r2SCAN+rVV10 predicts that the monoclinic SnCdAg2Te3S (11-1) surface (space group Cm) (Ag termination above Te, from the bulk band edges) has an electron affinity χ of 5.2 eV.